Simulation summary

Q: What does r2SCAN+rVV10 give for a neutral Cd vacancy in MgCdZnS3 in Cm (periodic cell with 36 atoms)?
A: The total magnetization of the cell is 2 μB and the highest spin magnetic moment among all atomic sites is 0.359 μB.

Q: What does HSE06 give for P substituting for S (next to 6 Sr) in Sr3CaS4 in P4/mmm (1 in 16)?
A: The total magnetization of the cell is 1 μB and the highest spin magnetic moment among all atomic sites is 0.665 μB.

Q: What does PBEsol give for Pb substituting for Sb in LaYSbTe in R3m (1 in 7)?
A: The density of states N(E) averaged over approximately EF ± 0.4 eV is 0.417 states/eV per atom.

Q: What does r²SCAN give for a (100) film of Sr2NiO3Cl (about 8 Å thick)?
A: The total magnetic moment per atom is 0.14 μ_B/atom.